Calculated properties

We ran HSE06-D3(BJ)//r2SCAN+rVV10 on the reaction Mo(CO)6 → Mo(CO)5* + CO at a full inhibitor layer of HCOOH (bound by HCOOH + OH* → CHO2* + H2O; 4.1 per nm²) on a-SiO₂ slab with 4.1 surface OH per nm² (1.45 nm² cell) (remark: not checked against measurements; one patch of a glass that a learned potential made; the separated products may be too high; the slab has a lower form) and found that its reaction energy (from the separated reactants to the separated products) is 0.86 eV.
We ran r2SCAN+rVV10//rev-vdW-DF2 on C₂H₅* + O* -> CH₃CH* + OH* on Mo (111) (remark: not checked against measurements) and found that its reaction energy (each species adsorbed separately) is 0.66 eV.
We ran optB88-vdW//rev-vdW-DF2 on the reaction CHCHCHCHC* → CHCCHCHC* + H* on W(110) (remark: not checked against measurements) and found that its reaction energy (each species adsorbed separately) is -0.77 eV.
When the reaction Ga(C2H5)2* → GaH(C2H5)* + C2H4(g) (β-hydride elimination; the group's β H atom goes to the Ga atom that bore the alkyl) at the two atoms of one dimer (Si-Ga(C2H5)2 and Si-H) on otherwise hydrogen-terminated Si(001)-2×1 surface (2.36 nm² cell) is calculated with rev-vdW-DF2//r2SCAN+rVV10 (remark: not checked against measurements), the reaction energy (to the separated products) is 1.35 eV.
When the reaction C2* → 2 C* on Si-terminated tetragonal MoSi2(112) is calculated with rev-vdW-DF2 (remark: not checked against measurements; the surface itself rearranges), the reaction energy (each species adsorbed separately) is 0.50 eV.
When Ta(NH₂)Cl₂_ads → Ta(HCl)(NH)Cl_ads on TaN(10-11) (ε phase, N surface termination) is calculated with rev-vdW-DF2 (remark: this method puts whole depositions too far uphill), the reaction energy (each species adsorbed separately) is 1.64 eV.
When ligand dissociation Zn(C₂H₅)(acac)* → acac* + Zn(C₂H₅)* on the (0001) facet of Ru (acac: acetylacetonate) is calculated with optB88-vdW//rev-vdW-DF2 (remark: this method puts whole depositions too far uphill), the reaction energy (each species adsorbed separately) is -0.24 eV.
When the reaction N-H* + HfCl4 → N-HfCl3* + HCl at a full inhibitor layer of pivalic acid (bound by tBuCOOH + NH2* → C5H9O2* + NH3; 3.4 per nm²), less one molecule per cell, on amorphous Si3N4 with 4.3 NH2 and 4.3 NH per nm² (1.16 nm² cell) is calculated with rev-vdW-DF2//r2SCAN+rVV10 (remark: not checked against measurements; its edge-sharing tetrahedra may be unusually reactive; one patch of a glass that a learned potential made; the slab has a lower form), the reaction energy (from the separated reactants to the separated products) is 0.64 eV.
When the reaction Ir(Me-amd)* + O* → Ir(CH3NC(CH3)NCH2)* + OH* on Ir(111) (Me-amd: N,N'-dimethylacetamidinate) is calculated with optB88-vdW//rev-vdW-DF2 (remark: this method puts whole depositions too far uphill), the reaction energy (each species adsorbed separately) is 0.12 eV.
We ran optB88-vdW//rev-vdW-DF2 on Zn(C₂H₅)F* → ZnF* + C₂H₅* on Rh(111) (remark: this method puts whole depositions too far uphill) and found that its reaction energy (each species adsorbed separately) is -0.53 eV.
When Ti(NH₃)F₂(a) → Ti(NH₂)F₂(a) + H(a) on TiN(100)-N/Ti is calculated with r2SCAN+rVV10//rev-vdW-DF2 (remark: this method puts whole depositions too far uphill), the reaction energy (each species adsorbed separately) is -0.31 eV.
When the reaction Mo(N(CH3)2)2N* + H* → Mo(N(CH3)2)N* + HN(CH3)2* on Mo/N-terminated β-Mo2N(001) is calculated with rev-vdW-DF2 (remark: this method puts whole depositions too far uphill), the reaction energy (each species adsorbed separately) is 0.75 eV.
We ran r2SCAN+rVV10 on the reaction BH2* → BH* + H* (decomposition of an adsorbed fragment; the group's H moves to a surface Ge atom that is three or more bonds from its site, and its B atom bonds to a surface Ge atom that is two bonds from its site) at the two atoms of one dimer (Ge-BH2 and Ge-H) on otherwise clean germanium (001)-(2×1) surface (2.56 nm² cell) (remark: not checked against measurements; a state with two lone dangling bonds may have a lower, spin-polarized form; the surface rearranged as it relaxed) and found that its reaction energy is 0.47 eV.
We ran RPBE//rev-vdW-DF2 on CH₃CHNHCH₃(a) → CH₃CNHCH₃(a) + H(a) on NiSi(111)-Ni/Si (remark: not checked against measurements) and found that its reaction energy (each species adsorbed separately) is 0.03 eV.
When *Ta(CH₃)₃ → *Ta(CH₃)₂ + *CH₃ on the Al-terminated (110) facet of Al₃Ta is calculated with rev-vdW-DF2 (remark: this method puts whole depositions too far uphill), the reaction energy (each species adsorbed separately) is 0.12 eV.
When the reaction Ru(EtCp)(dmpd) → Ru(EtCp)* + dmpd* (Ru(EtCp)(dmpd) = (2,4-dimethylpentadienyl)(ethylcyclopentadienyl)ruthenium) on Cu(111) (clean surface) (0.88 nm² cell) is calculated with rev-vdW-DF2//r2SCAN+rVV10 (remark: not checked against measurements), the reaction energy (from the separated reactants to the adsorbed products, with the surface annealed) is 0.21 eV.
We ran rev-vdW-DF2 on the surface dissociation step CCCC(ad) → 2 C2(ad) on IrAl(110), Al/Ir termination (remark: not checked against measurements) and found that its reaction energy (each species adsorbed separately) is -0.66 eV.